Q: What does r²SCAN give for TiVZn6 (space group P4/mmm) (+0.5% uniaxial strain along [110])?
A: The DOS within ~0.2 eV of E_F is 0.599 states/eV per atom, the strain energy is 0.131 meV per atom and the uniaxial stress (tension positive) is 0.702 GPa.

Task: estimate the PBE result for NiCu2Al3 (space group P4/mmm) (remark: doubtful: it relaxed to a cell whose proportions differ from the given one's by over 8%).
Answer: DOS within ~0.2 eV of E_F 0.225 states/eV per atom

Q: What does LDA give for zinc silicon nitride (ZnSiN2) (space group P-6m2) (at 12 GPa)?
A: The DOS within ~0.2 eV of E_F is 0.254 states/eV per atom and the mean Fermi speed is 5.518 10⁵ m/s.

Task: estimate the PBEsol result for a 2D sheet of vanadium disulfide (VS2).
Answer: DOS within ~0.2 eV of E_F 0.697 states/eV per atom, spin polarisation in the vicinity of the Fermi level -1.35 % and largest on-site spin moment 0.230 Bohr magnetons

Task: estimate the PBE result for Ti2CO (space group R-3m) (+2% biaxial strain in the (11-20) plane).
Answer: DOS within ~0.2 eV of E_F 0.424 states/eV per atom, strain energy 11.26 meV per atom and half-trace of the in-plane stress tensor (compression negative) 8.499 GPa

Q: What does PBE give for Ni3Cu3In2 (space group R-3m)?
A: The DOS within ~0.2 eV of E_F is 0.541 states/eV per atom.

Task: estimate the PW91 result for TaSiC2 (space group R3m).
Answer: DOS within ~0.2 eV of E_F 0.389 states/eV per atom and mean Fermi speed 3.670 10⁵ m/s

Task: estimate the PBE result for cubic niobium carbide (+0.75% biaxial strain in the (001) plane).
Answer: DOS within ~0.2 eV of E_F 0.377 states/eV per atom, mean Fermi speed 7.938 10⁵ m/s, strain energy 2.382 meV per atom and half-trace of the in-plane stress tensor (compression negative) 5.357 GPa

Q: What does PBE give for Zn3CTe (space group P3m1)?
A: The DOS within ~0.2 eV of E_F is 0.185 states/eV per atom.

Q: What does r²SCAN give for IrRh (space group P4/mmm)?
A: The DOS within ~0.2 eV of E_F is 1.098 states/eV per atom and the mean Fermi speed is 6.245 10⁵ m/s.

Q: What does LDA give for ZrMoS4 (space group P-6m2) (+0.8% uniaxial strain along [0001]) (remark: doubtful)?
A: The DOS within ~0.2 eV of E_F is 0.181 states/eV per atom.

Q: What does PBE give for CoAg (space group P-6m2)?
A: The DOS within ~0.2 eV of E_F is 1.075 states/eV per atom, the mean Fermi speed is 3.156 10⁵ m/s, the spin polarisation in the vicinity of the Fermi level is -72.74 % and the largest on-site spin moment is 1.785 Bohr magnetons.